When AlGe2As (P222_1, orthorhombic) is calculated with r2SCAN+rVV10, the shear modulus is 45 GPa and the Young's modulus (Y) is 112 GPa. We ran HSE06 on SnGe2I6 (Fdd2) and found that its calculated minimum direct band gap is 2.49 eV. When Hf6Sc2Ba9O23F2 (I-4m2, tetragonal) is calculated with r2SCAN, the density is 7.43 g/cm3, the decomposition energy (negative if stable) is 22 meV atom⁻¹ and the cohesive energy per atom is 6.77 eV/atom. When HgMoB (Imma, orthorhombic) is calculated with r2SCAN, the volume is 14.4 Å3/atom. We ran r2SCAN on Ti2MnO4 (Fd-3m, cubic) and found that its maximum local magnetic moment is 3.86 μB, its magnetization is 0.45 T, its Fermi-level spin polarization magnitude is 93 % and its energy gain of the FM state over the most stable alternative spin configuration is 4 meV per magnetic atom. When Sc37Si30S7 (C2/m, monoclinic) is calculated with r2SCAN (remark: the magnetic order is undecided), the maximum local magnetic moment is 0.36 μB, the magnetization is 0.00 T, the Fermi-level spin polarization magnitude is 0.00 % and the energy gain of the FM state over the most stable alternative spin configuration is -3 meV per magnetic atom. When TiCrO4 (Cmmm, orthorhombic) is calculated with r2SCAN, the calculated band gap Eg is 0.00 eV. We ran HSE06 on Sr3LuInO6 (R-3c) and found that its calculated minimum direct band gap is 5.01 eV and its calculated Eg (with SOC) is 4.77 eV. When the Au2Gd4O9 (011) surface (Pbcn, orthorhombic) is calculated with r2SCAN, the γ_surf is 1.30 J m-2. When Pt2Pd5Fe2 (C2/m, monoclinic) is calculated with r2SCAN, the shear modulus is 70 GPa and the Young's modulus (Y) is 187 GPa. We ran r2SCAN on the Ni2V3Si (100) surface (Fd-3m, cubic) and found that its γ_surf is 2.44 J m-2. When Mg30CuSrO32 (P4/mmm, tetragonal) is calculated with r2SCAN+U, the maximum local magnetic moment is 0.70 μB, the magnetization is 0.00 T and the energy gain of the FM state over the most stable alternative spin configuration is -3 meV per magnetic atom.